We ran r2SCAN, with a whole hole on (HF)₃(NF₃) [R3, No. 146] (element: N, hole: whole) and found that its first inflection of the N K edge with a whole hole is 405.5 eV, its first peak of the N K edge with a whole hole is 405.9 eV, its cross-section at the first peak of the N K edge with a whole hole is 27.597 Mb and its tallest peak of the N K edge with a whole hole is 405.9 eV.